Relaxed structures from a DFT study of SiCl4 adsorbed on Si-terminated Mo3Si(110) precovered with 7.4 Br per nm²

They can include metastable forms and reference structures, such as a clean host or a free molecule. Learned potentials proposed many of the starting structures, and made any amorphous part.

A slab (Br10Cl4Mo48Si25), relaxed in rev-vdW-DF2 with the first 32 atoms held:
87
Lattice="11.9807 0 0 -3.9936 11.2955 0 0 0 27.5" pbc="T T F"
Si 5.99 0 6
Si 9.984 1.412 6
Si 1.997 2.824 6
Si 5.99 4.236 6
Si -1.997 5.648 6
Si 1.997 7.06 6
Si 5.99 8.472 6
Si -1.997 9.884 6
Mo 0.499 0.706 6.865
Mo 3.494 0.706 6.865
Mo -0.499 3.53 6.865
Mo 8.486 3.53 6.865
Mo 4.493 6.354 6.865
Mo 7.488 6.354 6.865
Mo 0.499 9.178 6.865
Mo 3.494 9.178 6.865
Mo 7.987 0.706 7.729
Mo 5.99 2.118 7.729
Mo 3.994 3.53 7.729
Mo 1.997 4.942 7.729
Mo 0 6.354 7.729
Mo -1.997 7.766 7.729
Mo 7.987 9.178 7.729
Mo 5.99 10.589 7.729
Mo 1.498 2.118 8.594
Mo 10.483 2.118 8.594
Mo 6.489 4.942 8.594
Mo 9.485 4.942 8.594
Mo 2.496 7.766 8.594
Mo 5.491 7.766 8.594
Mo -1.498 10.589 8.594
Mo 1.498 10.589 8.594
Si 11.973 0.003 9.424
Si 3.999 1.402 9.443
Si 7.982 2.834 9.443
Si 0.007 4.233 9.424
Si 4.003 5.634 9.425
Si 7.999 7.07 9.438
Si -0.012 8.461 9.437
Si 3.984 9.898 9.425
Mo 9.4 0.635 10.331
Mo 2.581 3.6 10.329
Mo 1.445 6.268 10.308
Mo -1.466 6.411 10.332
Mo -2.528 9.12 10.332
Mo 6.542 9.263 10.309
Mo 6.541 0.827 10.369
Mo 5.44 3.41 10.368
Mo 0 2.118 11.069
Mo 5.998 6.366 11.067
Mo 3.994 7.766 11.124
Mo 1.99 9.166 11.066
Mo 1.996 0.695 11.155
Mo 9.984 3.541 11.155
Mo 7.997 4.95 11.158
Mo -0.011 10.582 11.157
Mo 0.371 4.803 12.036
Mo 7.616 10.726 12.038
Mo 3.593 5.154 12.079
Mo 8.427 7.643 12.071
Mo -0.439 7.89 12.068
Mo 4.393 10.373 12.079
Mo 4.333 1.87 12.252
Mo 7.648 2.37 12.252
Si 10 1.407 12.664
Si 1.982 2.829 12.664
Si 5.989 4.29 12.676
Si 1.973 7.023 12.683
Si 6.017 8.507 12.688
Si 1.994 11.244 12.672
Si -1.958 5.713 12.865
Si -2.034 9.819 12.866
Br 4.735 5.091 14.543
Br 3.24 10.448 14.537
Br 11.007 0.451 14.573
Br 0.962 3.772 14.571
Br 0.746 7.764 14.577
Br 7.246 7.764 14.589
Br 4.262 1.715 14.761
Br 7.722 2.524 14.76
Br 9.814 5.395 15.13
Br -1.814 10.137 15.132
Cl 4.657 8.219 17.116
Cl 2.296 5.921 17.505
Cl 1.57 9.148 17.932
Si 2.992 7.713 18.182
Cl 3.469 7.56 20.152

A slab (Br10Cl4Mo48Si25), relaxed in rev-vdW-DF2 with the first 32 atoms held:
87
Lattice="11.9807 0 0 -3.9936 11.2955 0 0 0 27.5" pbc="T T F"
Si 5.99 0 6
Si 9.984 1.412 6
Si 1.997 2.824 6
Si 5.99 4.236 6
Si -1.997 5.648 6
Si 1.997 7.06 6
Si 5.99 8.472 6
Si -1.997 9.884 6
Mo 0.499 0.706 6.865
Mo 3.494 0.706 6.865
Mo -0.499 3.53 6.865
Mo 8.486 3.53 6.865
Mo 4.493 6.354 6.865
Mo 7.488 6.354 6.865
Mo 0.499 9.178 6.865
Mo 3.494 9.178 6.865
Mo 7.987 0.706 7.729
Mo 5.99 2.118 7.729
Mo 3.994 3.53 7.729
Mo 1.997 4.942 7.729
Mo 0 6.354 7.729
Mo -1.997 7.766 7.729
Mo 7.987 9.178 7.729
Mo 5.99 10.589 7.729
Mo 1.498 2.118 8.594
Mo 10.483 2.118 8.594
Mo 6.489 4.942 8.594
Mo 9.485 4.942 8.594
Mo 2.496 7.766 8.594
Mo 5.491 7.766 8.594
Mo -1.498 10.589 8.594
Mo 1.498 10.589 8.594
Si 4.009 1.42 9.436
Si 7.984 2.817 9.421
Si -0.014 4.249 9.422
Si 3.986 5.639 9.441
Si 7.99 7.05 9.441
Si -0.011 8.474 9.429
Si 4.002 9.885 9.43
Si -3.978 11.288 9.437
Mo 9.438 0.613 10.323
Mo 6.548 0.772 10.318
Mo 5.452 3.475 10.332
Mo 2.545 3.591 10.324
Mo 1.427 6.284 10.313
Mo 6.569 9.25 10.333
Mo -1.452 6.477 10.37
Mo -2.556 9.06 10.371
Mo 2.008 0.74 11.102
Mo 0.016 2.13 11.138
Mo 9.981 3.514 11.065
Mo 3.997 7.762 11.073
Mo 1.994 9.17 11.142
Mo -0.005 10.586 11.107
Mo 7.975 4.932 11.153
Mo 5.986 6.338 11.158
Mo 7.588 2.28 12.048
Mo 0.421 4.761 12.028
Mo 4.395 2.014 12.064
Mo 3.595 5.024 12.065
Mo 4.361 10.433 12.09
Mo 7.586 10.794 12.081
Mo 8.317 7.509 12.244
Mo -0.32 8.028 12.236
Si 6.045 0.021 12.698
Si 9.978 1.388 12.689
Si 9.981 5.596 12.664
Si 2.009 7.032 12.669
Si 5.971 8.465 12.67
Si -1.984 9.931 12.668
Si 2.057 2.875 12.856
Si 5.941 4.167 12.866
Br -0.766 4.841 14.509
Br -3.242 10.655 14.534
Br 4.849 0.848 14.558
Br 8.675 2.078 14.588
Br 3.046 6.204 14.593
Br 4.989 9.465 14.601
Br 8.286 7.304 14.752
Br -0.184 8.277 14.752
Br 1.852 2.642 15.147
Br 6.122 4.474 15.134
Cl 2.395 9.719 17.202
Cl -0.673 10.881 17.755
Cl 5.952 1.595 18.099
Si 1.275 10.987 18.341
Cl 1.425 10.449 20.297

A slab (Br10Cl4Mo48Si25), relaxed in rev-vdW-DF2 with the first 32 atoms held:
87
Lattice="11.9807 0 0 -3.9936 11.2955 0 0 0 27.5" pbc="T T F"
Si 5.99 0 6
Si 9.984 1.412 6
Si 1.997 2.824 6
Si 5.99 4.236 6
Si -1.997 5.648 6
Si 1.997 7.06 6
Si 5.99 8.472 6
Si -1.997 9.884 6
Mo 0.499 0.706 6.865
Mo 3.494 0.706 6.865
Mo -0.499 3.53 6.865
Mo 8.486 3.53 6.865
Mo 4.493 6.354 6.865
Mo 7.488 6.354 6.865
Mo 0.499 9.178 6.865
Mo 3.494 9.178 6.865
Mo 7.987 0.706 7.729
Mo 5.99 2.118 7.729
Mo 3.994 3.53 7.729
Mo 1.997 4.942 7.729
Mo 0 6.354 7.729
Mo -1.997 7.766 7.729
Mo 7.987 9.178 7.729
Mo 5.99 10.589 7.729
Mo 1.498 2.118 8.594
Mo 10.483 2.118 8.594
Mo 6.489 4.942 8.594
Mo 9.485 4.942 8.594
Mo 2.496 7.766 8.594
Mo 5.491 7.766 8.594
Mo -1.498 10.589 8.594
Mo 1.498 10.589 8.594
Si 4.009 1.42 9.436
Si 7.984 2.817 9.421
Si -0.014 4.249 9.422
Si 3.986 5.639 9.441
Si 7.99 7.05 9.441
Si -0.011 8.474 9.429
Si 4.002 9.885 9.43
Si -3.978 11.288 9.437
Mo 9.438 0.613 10.323
Mo 6.548 0.771 10.318
Mo 5.452 3.475 10.332
Mo 2.545 3.591 10.324
Mo 1.427 6.284 10.313
Mo 6.569 9.25 10.333
Mo -1.452 6.477 10.37
Mo -2.556 9.06 10.371
Mo 2.009 0.74 11.102
Mo 0.016 2.13 11.138
Mo 9.981 3.514 11.065
Mo 3.997 7.762 11.073
Mo 1.994 9.17 11.142
Mo -0.004 10.586 11.107
Mo 7.975 4.931 11.153
Mo 5.986 6.337 11.158
Mo 7.588 2.279 12.049
Mo 0.421 4.762 12.029
Mo 4.395 2.013 12.065
Mo 3.595 5.024 12.066
Mo 4.361 10.433 12.09
Mo 7.587 10.794 12.081
Mo 8.318 7.509 12.244
Mo -0.32 8.028 12.236
Si 6.046 0.022 12.699
Si 9.979 1.388 12.689
Si 9.981 5.596 12.664
Si 2.009 7.032 12.669
Si 5.972 8.464 12.669
Si -1.984 9.93 12.668
Si 2.058 2.874 12.856
Si 5.941 4.167 12.867
Br -0.766 4.842 14.509
Br -3.241 10.655 14.534
Br 4.848 0.844 14.56
Br 8.676 2.077 14.588
Br 3.047 6.205 14.594
Br 4.994 9.464 14.6
Br 8.286 7.304 14.752
Br -0.185 8.279 14.753
Br 1.852 2.642 15.147
Br 6.122 4.473 15.134
Cl 2.444 9.619 17.184
Cl -0.536 10.95 17.823
Cl 6.202 1.527 18.04
Si 1.435 10.963 18.339
Cl 1.628 10.449 20.298

A slab (Br10Cl4Mo48Si25), relaxed in rev-vdW-DF2 with the first 32 atoms held:
87
Lattice="11.9807 0 0 -3.9936 11.2955 0 0 0 27.5" pbc="T T F"
Si 5.99 0 6
Si 9.984 1.412 6
Si 1.997 2.824 6
Si 5.99 4.236 6
Si -1.997 5.648 6
Si 1.997 7.06 6
Si 5.99 8.472 6
Si -1.997 9.884 6
Mo 0.499 0.706 6.865
Mo 3.494 0.706 6.865
Mo -0.499 3.53 6.865
Mo 8.486 3.53 6.865
Mo 4.493 6.354 6.865
Mo 7.488 6.354 6.865
Mo 0.499 9.178 6.865
Mo 3.494 9.178 6.865
Mo 7.987 0.706 7.729
Mo 5.99 2.118 7.729
Mo 3.994 3.53 7.729
Mo 1.997 4.942 7.729
Mo 0 6.354 7.729
Mo -1.997 7.766 7.729
Mo 7.987 9.178 7.729
Mo 5.99 10.589 7.729
Mo 1.498 2.118 8.594
Mo 10.483 2.118 8.594
Mo 6.489 4.942 8.594
Mo 9.485 4.942 8.594
Mo 2.496 7.766 8.594
Mo 5.491 7.766 8.594
Mo -1.498 10.589 8.594
Mo 1.498 10.589 8.594
Si 4.01 1.42 9.438
Si 7.984 2.817 9.422
Si -0.014 4.249 9.421
Si 3.986 5.639 9.44
Si 7.989 7.051 9.442
Si -0.01 8.475 9.43
Si 4.002 9.886 9.429
Si -3.978 11.288 9.436
Mo 9.438 0.614 10.323
Mo 6.548 0.771 10.317
Mo 5.451 3.474 10.334
Mo 2.545 3.591 10.324
Mo 1.426 6.283 10.313
Mo 6.569 9.251 10.334
Mo -1.452 6.478 10.369
Mo -2.555 9.061 10.371
Mo 2.009 0.74 11.103
Mo 0.017 2.13 11.137
Mo 9.982 3.516 11.065
Mo 3.997 7.763 11.07
Mo 1.995 9.173 11.142
Mo -0.004 10.588 11.11
Mo 7.975 4.932 11.153
Mo 5.986 6.337 11.157
Mo 7.585 2.277 12.049
Mo 0.418 4.759 12.028
Mo 4.399 2.013 12.07
Mo 3.598 5.025 12.062
Mo 4.358 10.434 12.088
Mo 7.587 10.797 12.081
Mo 8.318 7.509 12.245
Mo -0.321 8.029 12.236
Si 6.045 0.027 12.706
Si 9.979 1.389 12.688
Si 9.982 5.598 12.665
Si 2.009 7.035 12.663
Si 5.971 8.463 12.667
Si -1.985 9.93 12.669
Si 2.058 2.874 12.854
Si 5.941 4.166 12.869
Br -0.762 4.845 14.511
Br -3.246 10.656 14.533
Br 4.863 0.833 14.591
Br 8.684 2.085 14.586
Br 3.053 6.188 14.572
Br 4.984 9.462 14.59
Br 8.28 7.307 14.755
Br -0.179 8.276 14.753
Br 1.847 2.65 15.145
Br 6.121 4.481 15.136
Cl 2.416 9.768 17.226
Cl 4.704 7.41 17.772
Cl 1.466 6.672 17.988
Si 2.869 8.108 18.322
Cl 2.893 8.594 20.297

A slab (Br10Cl4Mo48Si25), relaxed in rev-vdW-DF2 with the first 32 atoms held:
87
Lattice="11.9807 0 0 -3.9936 11.2955 0 0 0 27.5" pbc="T T F"
Si 5.99 0 6
Si 9.984 1.412 6
Si 1.997 2.824 6
Si 5.99 4.236 6
Si -1.997 5.648 6
Si 1.997 7.06 6
Si 5.99 8.472 6
Si -1.997 9.884 6
Mo 0.499 0.706 6.865
Mo 3.494 0.706 6.865
Mo -0.499 3.53 6.865
Mo 8.486 3.53 6.865
Mo 4.493 6.354 6.865
Mo 7.488 6.354 6.865
Mo 0.499 9.178 6.865
Mo 3.494 9.178 6.865
Mo 7.987 0.706 7.729
Mo 5.99 2.118 7.729
Mo 3.994 3.53 7.729
Mo 1.997 4.942 7.729
Mo 0 6.354 7.729
Mo -1.997 7.766 7.729
Mo 7.987 9.178 7.729
Mo 5.99 10.589 7.729
Mo 1.498 2.118 8.594
Mo 10.483 2.118 8.594
Mo 6.489 4.942 8.594
Mo 9.485 4.942 8.594
Mo 2.496 7.766 8.594
Mo 5.491 7.766 8.594
Mo -1.498 10.589 8.594
Mo 1.498 10.589 8.594
Si 4.01 1.421 9.437
Si 7.984 2.817 9.421
Si -0.014 4.25 9.422
Si 3.986 5.639 9.441
Si 7.99 7.05 9.441
Si -0.011 8.474 9.43
Si 4.002 9.886 9.429
Si -3.978 11.288 9.436
Mo 9.437 0.614 10.323
Mo 6.547 0.771 10.317
Mo 5.451 3.474 10.334
Mo 2.546 3.592 10.325
Mo 1.427 6.284 10.313
Mo 6.568 9.249 10.332
Mo -1.451 6.478 10.37
Mo -2.556 9.06 10.371
Mo 2.01 0.741 11.101
Mo 0.017 2.13 11.137
Mo 9.982 3.515 11.064
Mo 3.997 7.763 11.073
Mo 1.995 9.171 11.143
Mo -0.002 10.588 11.109
Mo 7.974 4.932 11.152
Mo 5.986 6.339 11.158
Mo 7.586 2.279 12.047
Mo 0.42 4.762 12.029
Mo 4.399 2.013 12.07
Mo 3.596 5.025 12.065
Mo 4.359 10.434 12.091
Mo 7.583 10.794 12.075
Mo 8.316 7.509 12.243
Mo -0.317 8.028 12.237
Si 6.044 0.027 12.704
Si 9.979 1.388 12.688
Si 9.981 5.596 12.664
Si 2.01 7.032 12.669
Si 5.969 8.469 12.672
Si -1.981 9.929 12.663
Si 2.059 2.874 12.854
Si 5.941 4.167 12.868
Br -0.766 4.843 14.511
Br -3.246 10.653 14.513
Br 4.867 0.828 14.592
Br 8.67 2.093 14.578
Br 3.051 6.198 14.588
Br 4.98 9.475 14.606
Br 8.294 7.307 14.749
Br -0.179 8.286 14.758
Br 1.845 2.638 15.14
Br 6.129 4.486 15.133
Cl 10.983 1.007 17.327
Cl 7.148 9.047 17.961
Cl -2.056 10.879 17.99
Si 7.935 10.865 18.425
Cl 7.669 11.246 20.405
